RhAg (space group P-3m1), lattice fixed to that of RhPd by GGA-PBEsol => calculated VBM–CBM gap 0.0 eV
Te2Se (space group R3m) by HSE06+D3(BJ) => calculated VBM–CBM gap 0.8 eV
CdGaSbS (space group R3m) by HSE03 => calculated VBM–CBM gap 0.7 eV
Hf3TiCN3 (space group P4/mmm) by HSE06 hybrid DFT => calculated VBM–CBM gap 0.0 eV
BeAg2GeSe4 (space group I-4) by HISS+SOC => calculated VBM–CBM gap 2.2 eV
CaO2 (space group C2/c) by r2SCAN+rVV10 => calculated VBM–CBM gap 3.5 eV
NbV3Ni8 (space group Immm), +0.5% (001) biaxial strain by HSE06 hybrid DFT => calculated VBM–CBM gap 0.0 eV
YCu4Si2 (space group I4/mmm) by HSE03 => calculated VBM–CBM gap 0.0 eV